compound & symmetry & system & theory & remark & result \\
\hline
parallel bilayer MoSi2N4 sliding AbBcBbA BcCaCcB → AbBcBbA CaAbAaC (sites lettered from the bottom, anions in capitals) & - & under a vertical pressure of 2 GPa, sites lettered from the bottom, anions in capitals & rev-vdW-DF2 & not checked against measurements & energy of a shear domain wall (Frenkel-Kontorova model) 1.920 eV/nm; energy of a tensile domain wall (Frenkel-Kontorova model) 3.217 eV/nm; width of a tensile domain wall (Frenkel-Kontorova model) 9.67 nm \\
SiO2(101) surface in the α-cristobalite phase with a silanol number of 4.9 OH/nm² (single silanols) & - & etch step (*O)2(*S)SiF + HF(g) + NH3(g) → (*O)2SiF2 + *SH + NH3(g) (HF breaking the Si-S back bond, with NH3 as the proton's relay; S in place of one of the site's O neighbours), 1.63 nm² cell & RPBE//r²SCAN+rVV10 & r2SCAN+rVV10 missed its lab check on barriers; a proton is already shared or passed in the adsorbed state & activation barrier (from the adsorbed state) 1.36 eV; overall barrier (largest rise from any state to a later one, desorption included) 1.49 eV \\
bare InN(0001)-2×2 surface with In adatoms & - & reaction N2H4(g) → N2H3* + H* (dissociative adsorption; N2H3 goes to the In rest atom and H to the In adatom) at an adatom and the nearest rest atom (bare In and bare In), 1.30 nm² cell & rev-vdW-DF2//r²SCAN+rVV10 & r2SCAN+rVV10 missed its lab check on barriers; its electronic state is in doubt & transition-state energy (relative to the separated reactants) -0.16 eV; reverse barrier 0.78 eV \\
anosovite-type Ta3N5 & - & Sr at the Ta position (SrTa), on the 4c site with 6 N neighbours at a mean 2.08 Å & DD-RSH-CAM & this charge state isn't settled & distance from the Sr atom to its nearest neighbour, N (charge +1) 2.42 Å; displacement of the Sr atom from the lattice site (charge +1) 0.46 Å; distance from the Sr atom to its nearest neighbour, N (charge 0) 2.37 Å; displacement of the Sr atom from the lattice site (charge 0) 0.39 Å; distance from the Sr atom to its nearest neighbour, N (charge -3) 2.24 Å; displacement of the Sr atom from the lattice site (charge -3) 0.06 Å \\
reaction Ru(CH3C(O)CHC(CH2)O)(acac)(CO)2* → Ru(acac)(CO)2* + CH3C(O)CHC(CH2)O* on Al/Ru-terminated RuAl(110) & - & acac: acetylacetonate & rev-vdW-DF2 & this method missed its lab check; the barrier may be far too high, as the path may not begin at the reactant's lowest pose & activation barrier from the adsorbed reactant 0.62 eV \\
nitrogen substituting for silicon with added hydrogen close to the interface between Si4O5N2 and Si(001) & - & 7.3 Å into the Si from interface 1 & HSE06 & one site in one model; the passivant doesn't stay bonded at the defect; not checked against measurements & passivation reaction energy (negative if exothermic) exchanging atoms with H2 molecules (Fermi level at mid-gap of Si) -0.62 eV \\
N2H4* → NH2NH* + H* on Ru(10-15) already carrying 8.9 × 10¹⁴ NH/cm² & - & 1.35 nm² cell & harmonic transition-state theory on r²SCAN+rVV10//rev-vdW-DF2 & the same calculation in rev-vdW-DF2 missed its lab check on clean surfaces' barriers; any barrier to entering the layer is left out & log10 of the reaction probability per collision from the gas (300 °C, if the layer doesn't block it) 0.0 \\
second transition state of water attack on the SiO2 model cluster SiF3-OSiH3 in aqueous solution (Si–O cleavage pathway) & - & 6 further explicit waters, in pure water, associative path; at this point: H transfer & B3LYP-D4/C-PCM & - & Si-O distance (bond to the leaving group) 1.663 Å; magnitude of the imaginary frequency 265 cm-1 \\
4H-SiC & - & Al-Sc pair (AlSi–ScSi), in its lowest form at each charge & DD-r²SCAN & the spin is unsure; not checked against measurements & transition level above valence band (0/-1) 0.51 eV; pressure coefficient of the transition level's height above the valence band (0/-1) 3 meV/GPa; pressure coefficient of the transition level's depth below the conduction band (0/-1) 0 meV/GPa \\
gaseous Mg(EtCp)(NH2) & - & name: amido(ethylcyclopentadienyl)magnesium & binary-encounter-Bethe (BEB) theory on Hartree-Fock orbitals with an ωB97M-V threshold & not checked against measurements & total electron-impact ionization cross section at 10 eV 0.746 Å²; total electron-impact ionization cross section at 12 eV 1.87 Å²; total electron-impact ionization cross section at 15 eV 3.80 Å²; total electron-impact ionization cross section at 20 eV 8.21 Å²; total electron-impact ionization cross section at 30 eV 14.7 Å²; total electron-impact ionization cross section at 50 eV 20.0 Å² \\
NbP & I41md & suspended (100)-oriented film, 0.67 nm in thickness,, 4 atomic layers, with 2.6 N atoms/nm² adsorbed in an ordered layer on the top face, 300 K, current along [001] & PBEsol on rescaled r²SCAN geometries & not checked against measurements; functionals differ widely on its moments & ballistic conductance per width (Fermi level shifted by -0.2 eV) 1.11 G₀/nm; ballistic conductance per width (Fermi level shifted by -0.1 eV) 1.58 G₀/nm; ballistic conductance per width (Fermi level shifted by +0.1 eV) 2.19 G₀/nm; ballistic conductance per width (Fermi level shifted by +0.2 eV) 2.03 G₀/nm \\
H-passivated Si(100)-2×1 surface made up of H–Si–Si–H dimers & - & band of the C-C stretch of CH bonded to two C (mixed with the Si-C stretch of C bonded to two C and Si; bend of CH bonded to two C; the 4th highest in wavenumber of 4 such; one mode per cell) at the reacting site after the step Si-H* + SiPh(OMe)3 → Si-SiPh(OMe)2* + MeOH, 1.2 nm² cell & r²SCAN+rVV10 & not checked against measurements; the product may have lower forms & infrared intensity (per cell, field normal to the surface) 6.8 km/mol \\
wurtzite GaN & P63mc & F on N's site next to Mg on Ga's site, charge 0, spin 1/2, about C1 symmetry, nucleus: Mg with 1 F at 1.99 Å and 3 N at 2.01 to 2.02 Å, part of the defect, 3.32 Å from the atom with the most spin & PBEsol on HSE06 geometries & this charge is never the stable one & quadrupole coupling eQVzz/h of ²⁵Mg 15.0 MHz; net spin on the atom (in its Voronoi cell) 0.028 electrons \\
calcium-doped wurtzite Zn0.67Mg0.33O (16.7% of cation sites) & - & stress-free, one quasi-random Zn24Mg16Ca8O48 cell & r²SCAN+rVV10 & this method missed its lab check & optical permittivity perpendicular to c 3.50; optical permittivity along c 3.55 \\
Zn_3 cluster on the clean Ta-terminated θ-TaN(0001) surface & - & lowest flat-lying form & PBEsol & - & shortest Zn-Zn distance within the cluster 2.84 Å; shortest distance to a surface Ta atom 2.53 Å; net Bader charge on the cluster -0.56 e; net Hirshfeld spin moment on the cluster 0.0 μB; adhesion energy against the free cluster frozen in this shape (positive if bound) 5.88 eV \\
HF/fluorinated Y2O3(111) (bixbyite, 2.1 HF per nm² adsorbed on a surface with 3.1 bridging F per nm²) & - & 1.94 nm² cell & RPBE//r²SCAN+rVV10 & - & shift of the vacuum level from the unmodified surface (against the potential deep in the slab) -0.65 eV \\
β-Ga2O3 & - & C-Ca pair (CO–CaGa), charge 0, spin 1/2, on the O site with 3 Ga at a mean 1.91 Å and the Ga site with 6 O at a mean 2.00 Å, about C1 symmetry, nucleus: Ga with 5 O at 1.99 to 2.08 Å and 1 C at 2.06 Å, 2.06 Å from the atom with the most spin & DD-PBE0 on HSE06 geometries & - & quadrupole coupling eQVzz/h of ⁶⁹Ga -27.8 MHz; net spin on the atom (in its Voronoi cell) 0.006 electrons \\
beta-Si3N4 & P63/m & Ir on Si's site, charge 0, spin 1/2, about Cs symmetry, nucleus: Si with 4 N at 1.71 to 1.72 Å, 3.14 Å from the atom with the most spin & r²SCAN on HSE06 geometries & - & net spin on the atom (in its Voronoi cell) 0.007 electrons \\
clean Rh(111) surface & - & F atom (in F5W; bonded to W, and to Rh of the surface; one of 2 alike) of the adsorbed product of the step WF6 → WF5* + F*, coverage 1.01 per nm² & PBEsol ΔSCF on r²SCAN+rVV10 geometries & its lab check passed, but had no case like this; the product may have lower forms & core-level F 1s binding energy (from the Fermi level, calibrated to one measured line) 684.07 eV \\
aqueous H2O2/NH3 oxidation of the Si-H bond, with Si(SiH3)2F-H as a cluster model of silicon & - & 3 further explicit waters, etchant at 1 mol/L, its parts already together, multistep oxidation & r²SCAN-D4/SMD//B3LYP-D4 & this method missed its lab check & Gibbs energy of the reactant complex relative to the separated reactants (25 °C) 22.7 kJ/mol; Gibbs energy of the intermediate relative to the separated reactants (adduct, 25 °C) -1.6 kJ/mol; Gibbs energy of the second transition state relative to the separated reactants (H-O forms, Si-H breaks and O-O breaks, 25 °C) 16.3 kJ/mol; Gibbs energy of the product complex relative to the separated reactants (25 °C) -425.9 kJ/mol \\
tetragonal (P42/nmc) ZrO2 with Mg on 6.25% of the cation sites and Nb on 12.5% of the cation sites & - & stress-free, one quasi-random Zr26Nb4Mg2O64 cell & r²SCAN+rVV10 & this method missed its lab check & energy relative to the polar Pca21 phase 21.2 meV per formula unit \\
gas-phase dissociation Cu(nacnac)(C2H4)⁺ → Cu(nacnac) + C2H4⁺ & - & nacnac: N,N'-dimethyl-2,4-pentanediiminato & ωB97M-V//ωB97X-D3(BJ) & not checked against measurements & dissociation energy at 0 K 5.09 eV \\
AlN & - & Tc at the Al position (TcAl), charge -1, spin 5/2, about C3v symmetry, nucleus: N with 3 Al at 1.84 to 1.85 Å and 1 Tc at 2.14 Å, 2.14 Å from the atom with the most spin & HSE06 & - & isotropic ¹⁴N hyperfine coupling a 1.42 MHz; axial ¹⁴N hyperfine coupling b (A∥ = a + 2b) -0.07 MHz; quadrupole coupling eQVzz/h of ¹⁴N 0.35 MHz; field-gradient asymmetry η 0.00; net spin on the atom (in its Voronoi cell) 0.168 electrons; net s spin on the atom (in its PAW sphere) 0.003 electrons \\
substrate-free alpha-Al2O3 film (R-3c corundum) with (01-12) orientation and 8 layers of cations & - & indexed on a 4.8 × 4.8 × 13.0 Å cell, with 1 × (O replaced by 2 Cl) on each face per 24 Å² cell & r²SCAN+rVV10 & not checked against measurements & surface stress along the cell's 4.75 Å edge (positive if tensile) 0.97 N/m; surface stress perpendicular to the cell's 4.75 Å edge (positive if tensile) 0.31 N/m; magnitude of the shear surface stress along the cell's 4.75 Å edge 0.02 N/m \\
gas-phase ion-pair formation e⁻ + Ti(OMe)4(NHMe2) → Ti(OMe)3(NHMe2)⁺ + OCH3⁻ + e⁻ & - & - & r²SCAN-D4//ωB97X-D3(BJ) & not checked against measurements & thermochemical threshold energy at 0 K 7.11 eV \\
the product complex of the gas-phase abstraction RuH2(PF3)4 + NH2 → RuH(PF3)4 + NH3 & - & doublet & ωB97X-D3(BJ) & - & Ru-H distance (bond that the reaction breaks) 3.28 Å; Ru-H Mayer bond order (bond that the reaction breaks) 0.00; N-H distance (bond that the reaction forms) 1.01 Å; N-H Mayer bond order (bond that the reaction forms) 0.98 \\
RuSi & Pm-3m & in uniaxial strain normal to (100), lateral lattice held & PBEsol & past the first instability in r2SCAN & true tensile stress (at 12% tensile strain) 37.9 GPa; true tensile stress (at 15% tensile strain) 39.9 GPa; true tensile stress (at 18% tensile strain) 41.6 GPa; true tensile stress (at 21% tensile strain) 43.1 GPa; true tensile stress (at 24% tensile strain) 44.4 GPa; true tensile stress (at 27% tensile strain) 45.6 GPa \\
amorphous mixed oxide of indium, gallium and zinc in the atomic proportions 1:4:1 & - & O atom (bonded to 2 In and 2 Ga; to 1 In and 2 Ga without the defect; 3.20 Å from the defect) at interstitial H (charge +1; as a hydroxyl; nearest metals Zn at 2.4 Å, In at 2.7 Å, In at 2.8 Å, Zn at 2.9 Å and Ga at 3.2 Å) & LAK on r²SCAN geometries & such values missed their lab check; a learned potential made the glass & quadrupole coupling C_Q of ¹⁷O 2.34 MHz \\
thermal ALD of NiSi on Ni/Si-terminated NiSi(010) (axes b < a < c) from NiCl2, then Si3H8 & - & doses: 10 Pa for 2 s then 100 Pa for 10 s, with 5 s purges & a mean-field microkinetic model on r²SCAN+rVV10//rev-vdW-DF2 (worse than guessing on published processes) & this model missed its lab check; growth may be false or begin too cold, as the functionals may put it too far downhill; growth from the precursor alone may be false; some by-products' volatility is assumed; saturation is unsure, as dense layers rebuild the surface; a dose's limit may be the assumed depth at some temperatures & lowest temperature of the ALD window (scanned from 50 to 400 °C) 50 °C \\
InP & - & Ba at the In position (BaIn) & r²SCAN+rVV10 with HSE06 band edges & unreliable, as a larger cell changes the relaxation energy greatly; this method missed its lab check on levels & relaxation energy (hole capture at charge -1) 0.35 eV \\
TiN & Fm-3m & atomic N adsorbate on the (100)-oriented surface, unreconstructed, with the step along [010], on the vicinal (501) surface with terraces 10.5 Å wide, one N per 8.4 Å of step & PBEsol & the same calculation in r2SCAN+rVV10 missed its lab check & binding energy to the step (from its best terrace site to its best step site, positive if it gathers at steps) 1.57 eV; change in the step energy per length (on moving the N from the terrace to the step) -187 meV/Å; log10 of the ratio of its best step site's occupancy to its best terrace site's (dilute Boltzmann estimate at 25 °C) 26.6; log10 of the ratio of its best step site's occupancy to its best terrace site's (dilute Boltzmann estimate at 200 °C) 16.7; log10 of the ratio of its best step site's occupancy to its best terrace site's (dilute Boltzmann estimate at 400 °C) 11.8 \\
polar o-phase (Pca21) HfO2 (100) film with 4 layers of metal ions and vacuum on both sides & - & polar axis c, with 2 H2O taken up on each face per 25 Å² cell & r²SCAN+rVV10 & not checked against measurements & mean bond length of H2O bound to 1 cation (at the surface) 2.30 Å; mean Bader charge of H2O bound to 1 cation (at the surface) 0.02 e \\